compound & symmetry & theory & formation enthalpy [eV atom⁻¹] \\
\hline
B3O4Cl & I41, No. 80 & PBE & -2.12 \\